First-principles data

At the DD-PBE0 on HSE06 geometries level, Al incorporated on the Si sublattice (Al_Si) in disilicon dinitride oxide (Si2N2O) [#36] (charge +1, spin 1, about C1 symmetry, nucleus: Si with 1 O at 1.61 Å and 3 N at 1.70 to 1.76 Å, 1.76 Å from the atom with the most spin) (remark: the isotropic part lacks core polarization) shows an isotropic hyperfine constant a(²⁹Si) of 13.4 MHz and a ²⁹Si dipolar hyperfine coupling T (A∥ = a_iso + 2T) of -0.25 MHz.
At the PBEsol on HSE06 geometries level, interstitial N in β-Ga2O3 [C2/m] (charge +1, spin 1, about Cs symmetry) (remark: such values missed their lab check; not corrected for spin contamination; values under 150 MHz may be the supercell's) shows a spin-spin dipolar zero-field splitting parameter D of 25353 MHz and a spin-spin ZFS parameter abs(ESS) of 54 MHz.
According to r2SCAN, an O atom (bonded to 1 In and 2 Ga; 2.89 Å from the defect) at interstitial H (charge -1; as H on metal; nearest metals In at 1.7 Å, In at 2.0 Å, Ga at 3.2 Å, Ga at 3.5 Å and In at 3.5 Å) in amorphous In-Ga-O with In:Ga = 1:1 (remark: such values missed their lab check; a learned potential made the glass; usually not the lowest form at this charge; includes a lasting rearrangement of the glass) has a ¹⁷O quadrupole coupling C_Q (eQV_zz/h) of 4.50 MHz and an asymmetry parameter η of the electric field gradient tensor of 0.47.
At the r2SCAN + Landauer transport level, the Σ25 (430)[001] symmetric tilt grain boundary in fluorite NiSi2 (remark: this method missed its lab check on pure metals' clean boundaries; the boundary changed form in its last relaxation; may not be converged) shows a specific resistance of 2.81 fΩ m², a mean probability of electron backscattering at the interface of 60.2 % and a conductance per area from the Landauer formula of 0.2142 ×10¹⁵ S/m².